DFT results

Ta2Sn4Pt2PSe15 (Pm), middle pair | r2SCAN+rVV10 | shortest P–P distance: 3.725 Å